{"formula": "Mn2Pd4SnSb", "sg": "R-3m", "case": "Bi replacing Sb, sublattice concentration 1/4", "xc": "rev-vdW-DF2", "density of states N(E) averaged over approximately EF ± 0.4 eV [states/eV per atom]": 0.499, "spin polarization near the Fermi level [%]": -18.09, "net μ_spin per cell [μB]": 33.99, "highest spin magnetic moment among all atomic sites [μB]": 3.907}
{"formula": "YC2", "sg": "C2/m", "case": "neutral C vacancy (next to 2 C), 24-atom cell", "xc": "TM", "density of states N(E) averaged over approximately EF ± 0.4 eV [states/eV per atom]": 0.180}
{"formula": "Ni2HfGe2", "sg": "I4/mmm", "case": "Cu replacing Ni, 25% Cu substitution", "xc": "PBEsol", "density of states N(E) averaged over approximately EF ± 0.4 eV [states/eV per atom]": 0.479}
{"formula": "Au6Ag", "sg": "P4/mmm", "case": "Pt replacing Au (12-fold site), sublattice concentration 1/24", "xc": "HSEsol", "density of states N(E) averaged over approximately EF ± 0.4 eV [states/eV per atom]": 0.226}
{"formula": "MoRu3Ni4", "sg": "Cm", "case": "neutral Ru vacancy (next to 3 Mo, 3 Ni and 6 Ru), 24-atom host supercell", "xc": "HSE06", "density of states N(E) averaged over approximately EF ± 0.4 eV [states/eV per atom]": 0.756}
{"formula": "Zr2Fe3Ge", "sg": "P63/mmc", "xc": "r2SCAN+rVV10", "density of states N(E) averaged over approximately EF ± 0.4 eV [states/eV per atom]": 0.500, "spin polarization near the Fermi level [%]": -4.43, "highest spin magnetic moment among all atomic sites [μB]": 2.352}
{"formula": "Zr4AlC2Sb", "sg": "P-6m2", "case": "neutral Zr vacancy (site 2 of 2), 32-atom host supercell", "xc": "r2SCAN", "density of states N(E) averaged over approximately EF ± 0.4 eV [states/eV per atom]": 0.474}
{"formula": "ordered Y2GaSn1.5Ge0.5", "sg": "Cm", "xc": "r2SCAN", "density of states N(E) averaged over approximately EF ± 0.4 eV [states/eV per atom]": 0.470, "G_Hill [GPa]": 33.99, "Hill-averaged Young's modulus [GPa]": 87.73, "mixing energy relative to Y2GaGe2 and Y2GaSn2 in the Immm structure [meV/atom]": 18.30, "ν_VRH": 0.291, "longitudinal wave speed cL in a polycrystal [km s⁻¹]": 4.293}
{"formula": "In3GaNAs3", "sg": "P1", "xc": "HSE12", "density of states N(E) averaged over approximately EF ± 0.4 eV [states/eV per atom]": 0.040}
{"formula": "Sc4BiAs2", "sg": "P21/m", "case": "neutral Sc vacancy (3-fold site), 28-atom host supercell", "xc": "v2-sregTM", "density of states N(E) averaged over approximately EF ± 0.4 eV [states/eV per atom]": 0.578}
{"formula": "La4GeBiTe2", "sg": "P2/m", "case": "Hf replacing La (next to 1 Bi, 2 Ge and 3 Te), sublattice concentration 1/16", "xc": "PBEsol", "density of states N(E) averaged over approximately EF ± 0.4 eV [states/eV per atom]": 0.384}
{"formula": "Nb4ZnAlC2", "sg": "P-6m2", "case": "W substituting for Nb (site 1 of 2), 1 in 16", "xc": "r2SCAN", "density of states N(E) averaged over approximately EF ± 0.4 eV [states/eV per atom]": 0.438}
{"formula": "HfPd8Al2", "sg": "Immm", "case": "neutral Hf self-interstitial, 33-atom host supercell", "xc": "HSE06", "density of states N(E) averaged over approximately EF ± 0.4 eV [states/eV per atom]": 0.232}
{"formula": "Nb2V3Al", "sg": "R-3m", "case": "W replacing vanadium, sublattice concentration 1/12", "xc": "r2SCAN", "density of states N(E) averaged over approximately EF ± 0.4 eV [states/eV per atom]": 0.993}
{"formula": "CaLa5", "sg": "P4/mmm", "case": "Hf replacing Ca, sublattice concentration 1/4", "xc": "PBEsol", "density of states N(E) averaged over approximately EF ± 0.4 eV [states/eV per atom]": 1.490}
{"formula": "Zr2AgAl", "sg": "P4/mmm", "case": "neutral Al self-interstitial, 32-atom host supercell", "xc": "HSEsol", "density of states N(E) averaged over approximately EF ± 0.4 eV [states/eV per atom]": 0.583}
{"formula": "Ir5Rh3", "sg": "P4/mmm", "case": "Ag replacing Rh (site 2 of 2), 16.7% Ag substitution", "xc": "revTPSS", "density of states N(E) averaged over approximately EF ± 0.4 eV [states/eV per atom]": 1.132}
{"formula": "HfTa2Si2", "sg": "P4/mbm", "case": "neutral Si vacancy, 40-atom cell", "xc": "r2SCAN+SOC", "density of states N(E) averaged over approximately EF ± 0.4 eV [states/eV per atom]": 0.296}
{"formula": "Mo3VTe8", "sg": "Pmm2", "case": "Bi substituting for Te (site 2 of 4), 1 in 16", "xc": "LDA", "density of states N(E) averaged over approximately EF ± 0.4 eV [states/eV per atom]": 0.624, "net μ_spin per cell [μB]": 0.001, "highest spin magnetic moment among all atomic sites [μB]": 0.000}
{"formula": "Y2Al3Si2", "sg": "C2/m", "case": "Hf replacing Y, sublattice concentration 1/8", "xc": "r2SCAN", "density of states N(E) averaged over approximately EF ± 0.4 eV [states/eV per atom]": 0.259}
{"formula": "V3Ir5", "sg": "Amm2", "xc": "r2SCAN+SOC", "density of states N(E) averaged over approximately EF ± 0.4 eV [states/eV per atom]": 0.794}
{"formula": "Ac2CoCuO6", "sg": "C2/m", "case": "neutral Cu vacancy, 40-atom host supercell", "xc": "PBEsol", "density of states N(E) averaged over approximately EF ± 0.4 eV [states/eV per atom]": 0.554, "spin polarization near the Fermi level [%]": -65.34, "highest spin magnetic moment among all atomic sites [μB]": 1.177}
{"formula": "NbIr7", "sg": "Fm-3m", "case": "Ru replacing Ir (next to 12 Ir), sublattice concentration 1/28", "xc": "PBEsol", "density of states N(E) averaged over approximately EF ± 0.4 eV [states/eV per atom]": 0.736}
{"formula": "B2 PdAl", "sg": "Pm-3m", "case": "Sn replacing Pd, 3.12% Sn substitution", "xc": "r2SCAN", "density of states N(E) averaged over approximately EF ± 0.4 eV [states/eV per atom]": 0.292}